Simulation summary

Calculations on Mn on La's site in hexagonal La2O3 (space group P-3m1) (charge -1, spin 5/2, about C3v symmetry, nucleus: La with 7 O at 2.39 to 2.73 Å, 5.83 Å from the atom with the most spin, mean of 3 alike) with DD-PBE0 on HSE06 geometries (remark: hardly checked against measurements for such a metal; the isotropic part lacks core polarization) yield an A_iso(¹³⁹La) of 0.37 MHz and a lanthanum-139 axial hyperfine parameter b (with A∥ = a + 2b) of 0.11 MHz.